compound  symmetry  functional  ΔHf [eV atom⁻¹]
Ti₂HfC₃  I4/mmm  PBEsol  -0.90